First-principles data

Q: What does MACE-MPA-0 (machine-learned potential) give for TaMo2 in P-3m1, No. 164 (remark: without LO-TO splitting)?
A: The highest Γ-point phonon frequency is 219 cm-1.

Q: What does PBEsol give for Hf2ZrNbO8 in I-42m, No. 121?
A: The cell volume per atom is 11 Å3/atom.